r2SCAN meta-GGA predicts that an interstitial H atom in tetragonal neodymium cobalt silicide (NdCoSi₃) in #107 (remark: 4f moments left out) has a binding energy E_b of one inserted H atom of -0.53 eV, a lattice volume expansion due to a single hydrogen interstitial of 3.2 Å^3 and a net cell magnetic moment change ΔM for one added H atom of 0.00 μB.

DFT (PBE) predicts that tetragonal cesium palladium silicide (CsPd₂Si₂) in #139 has an E_f of -0.33 eV per atom.

r2SCAN meta-GGA gives CsCl-type TiBe a total magnetic moment per atom of 0.00 μB per atom.

r2SCAN+rVV10 predicts that InTeBr in P21/c has a mass density of 5.14 g cm⁻³, an E_hull (compound itself excluded from the hull) of -10 meV atom⁻¹ and an atomisation energy per atom of 2.90 eV per atom.